First-principles data

MACE-MPA-0 (machine-learned potential) gives strontium substituting for niobium in trigonal Nb$_{2}$C (niobium carbide) (P$\bar{3}$m1) (1 in 18) a substitution energy of 4.18 eV.
DFT-PBEsol predicts that the (0 1 0) facet of orthorhombic Y-Ni-Sn compound Y$_{2}$Ni$_{2}$Sn (Immm) (11.1 Å film) has a work function of 3.94 eV.
DFT-PBEsol gives tetragonal MgVGe (magnesium vanadium germanide) (P4/nmm) a density of states within about 0.4 eV of the Fermi level of 0.541 states/eV per atom.
r²SCAN+D3(BJ)-ATM predicts that H substituting for O (next to 4 Al) in MgAl2O4 (Cmcm) (1 in 40) has a substitution energy of 8.02 eV.
DFT-HSE06 predicts that the (10$\bar{1}$1) facet of hexagonal Mg-Pd-Sn compound Mg$_{2}$Pd$_{3}$Sn$_{3}$ (P6$_{3}$/mcm) (10.9 Å film) has a theoretical band gap of 0.00 eV.
MACE-MPA-0 (machine-learned potential) gives bismuth substituting for tellurium (site 6 of 7) in trigonal TiZr$_{3}$SeTe$_{7}$ (P3m1) (1 in 21) (remark: doubtful: it includes the strain energy of another functional's geometry) a substitution energy of 1.48 eV.
SG4 predicts that Ta substituting for Ti (10-fold site) in Ti2PtNiSi2 (R3m) (1 in 8) (remark: doubtful: it includes the strain energy of another functional's geometry) has a substitution energy of 1.25 eV.
PBE0@PBE gives the (1 1 0) facet of cubic Cs$_{2}$PtF$_{6}$ (cesium platinum fluoride) (Fm$\bar{3}$m) (9.5 Å film) an electron affinity of 3.13 eV.